At the HSE06 on r2SCAN geometries level, an O atom (bonded to 3 In and 1 Zn; 2.79 Å from the defect) at interstitial H (charge -1; as a hydroxyl; nearest metals In at 2.6 Å, In at 2.7 Å, In at 2.7 Å, In at 2.7 Å and In at 2.7 Å) in amorphous In-Ga-Zn oxide (In:Ga:Zn = 4:1:1) (remark: such values missed their lab check; a learned potential made the glass; the structure isn't a minimum in HSE06; it may ionize in a larger cell; metals trap two of the electrons, and in HSE06 such forms are almost never as stable as charge +1) shows a ¹⁷O quadrupole coupling constant (C_Q) of 1.87 MHz.